Computed values

At the MACE-MPA-0 (machine-learned potential) level, MoTi$_5$ (P-3m1, no. 164) shows an energy of formation of 0.01 eV per atom.
At the r2SCAN meta-GGA level, SiSn (P6$_3$mc, no. 186) shows an energy of formation of 0.16 eV per atom.
At the HSE06 hybrid DFT level, ZnMgC (P-43m, no. 215) shows an energy of formation of 0.40 eV per atom.
At the BEEF-vdW level, Hf2ZrSnS8 (P1) (remark: doubtful: it includes the strain energy of another functional's geometry) shows an energy of formation of -1.29 eV per atom.